Simulation summary

With DFT (LDA), we obtain for germane in I$\bar{4}$3m an absorption edge at α = 10 μm⁻¹ of 5.563 eV, a power reflection coefficient at 589 nm of 10.46 %, a real part of the complex refractive index at 589 nm of 1.956, a k (589 nm) of 0.000, a real part of the complex refractive index at 193 nm of 2.262 and a k (193 nm) of 1.812.

With rSCAN, we obtain for SbAlO$_{3}$ in R3m an absorption edge at α = 10 μm⁻¹ of 3.881 eV, a power reflection coefficient at 589 nm of 15.14 %, a real part of the complex refractive index at 589 nm of 2.274, a k (589 nm) of 0.000, a real part of the complex refractive index at 193 nm of 2.161 and a k (193 nm) of 1.360.

Calculations on Ga$_{2}$Al$_{2}$NAs$_{3}$ in P$\bar{4}$m2 (biaxial ε$_{∥}$ = +2.25%, (001) plane) with N12-SX yield an absorption edge at α = 10 μm⁻¹ of 2.198 eV, a power reflection coefficient at 589 nm of 31.48 %, a real part of the complex refractive index at 589 nm of 3.527, a k (589 nm) of 0.311, a real part of the complex refractive index at 193 nm of 2.025 and a k (193 nm) of 2.942.

Calculations on Al3B3N3SbP2 in P31m (+0.75% biaxial strain in the (0001) plane) with evGW0@PBEsol yield an absorption edge at α = 10 μm⁻¹ of 3.321 eV, a power reflection coefficient at 589 nm of 24.00 %, a real part of the complex refractive index at 589 nm of 2.920, a k (589 nm) of 0.053, a real part of the complex refractive index at 193 nm of 2.461 and a k (193 nm) of 1.695.